| Compound | Space group | Method | Remark | Energy relative to the composition-weighted average of Bi$_{6}$O$_{8}$S and Sb$_{6}$O$_{8}$S in their R$\bar{3}$ forms [meV per atom] |
|---|---|---|---|---|
| Bi5SbO8S | P1 | DFT (PBEsol) | doubtful: the cell and its end members may not have kept one structure | 0.699 |